PBEsol gives half-Heusler CdCuSb (remark: doubtful: the k-mesh, or the interpolation on it, may be too coarse) a density of states within about 0.4 eV of the Fermi level of 0.272 states/eV per atom.
PBE gives substitutional Si on the As site in boron subarsenide (B6As) (1 of 4 replaced) (remark: doubtful: it includes the strain energy of another functional's geometry) a substitution energy of 1.53 eV.
HSE06+D3(BJ) predicts that substitutional Sb on the Ta site (site 1 of 2) in LiAgTa2O6 in R3 (1 of 8 replaced) has a calculated widest gap near the Fermi level of 3.536 eV and a calculated gap between filled and empty levels of 3.536 eV.
In experiments on AuSn2 (Pbca), the formation enthalpy is -10.14 kcal/mol (298.15 K). vdW-DF-cx predicts that AuSn2 in Pbca (remark: doubtful: it includes the strain energy of another functional's geometry) has a formation energy of -0.11 eV/atom.
PBE predicts that a free-standing 2D crystal of ordered Sb2S1.5Te1.5 (remark: doubtful) has an ionization energy of 5.03 eV.
RPBE predicts that a neutral vacant Sn site (site 3 of 3) in ordered Sn0.5Ge0.5 in P3m1 (supercell of 24 atoms) (remark: doubtful) has a density of states within about 0.4 eV of the Fermi level of 0.309 states/eV per atom.
PET-OMat-S (machine-learned potential) gives Cu4Al3(11-20) in R-3m (film thickness 4.0 Å) a surface energy of 1.27 J/m2.
rigid-ion Morse (force field) gives Sn2TiSiO8 in Pm (remark: doubtful: the cell and its end members may not have kept one structure) an energy of mixing from SnSiO4 and SnTiO4 in the Pmn21 structure of 7.547 meV/atom.
LDA gives a neutral vacant Nb site in TaNbO5 in Pm (supercell of 28 atoms) (remark: doubtful: the moment doesn't fit the electron count, so bands are partly filled on this k-mesh) a calculated widest gap near the Fermi level of 1.643 eV and a calculated gap between filled and empty levels of 0.000 eV.
PBE gives Sc2CSe(11-20) in R-3m (film thickness 7.0 Å) an ionization energy of 3.99 eV.
r2SCAN gives HfZrN(100) in Cmmm (film thickness 15.0 Å) a work function of 3.57 eV.
PBE predicts that ordered GeS0.5Te0.5(010) in Cm (film thickness 8.1 Å) has a calculated smallest direct gap of 1.148 eV.
PBE predicts that TaMoN2(10-10) in P-3m1 (film thickness 7.5 Å) has a mean distance to the nearest neighbour of 2.136 Å, a distance between the film's outermost nuclei of 6.283 Å and a shortest distance between two atoms of 2.097 Å.
PBEsol0 gives WMoSSe3 in P3m1 a calculated widest gap near the Fermi level of 1.962 eV and a calculated gap between filled and empty levels of 1.962 eV.
PBE predicts that the (11-20) surface of GaAlAsSb in P3m1 (8.4 Å film) has an electron affinity of 3.97 eV.
PBE gives substitutional Br in Te in P3_121 (1 of 27 replaced) (remark: doubtful: the k-mesh, or the interpolation on it, may be too coarse) a lattice constant a of 4.625 Å, a lattice constant c of 5.820 Å, a mean distance from the doped site to its 2 nearest neighbours of 3.061 Å and a change in volume per atom of -0.234 %.